Simulation summary

At the DFT (r2SCAN) level, the (210) surface plane of inverse perovskite Nd3InN shows a surface energy of 1.26 J/m².

At the DFT (r2SCAN) level, the (110) surface plane of PbMg8Hg3Se12 [P1] shows a surface energy of 0.46 J/m².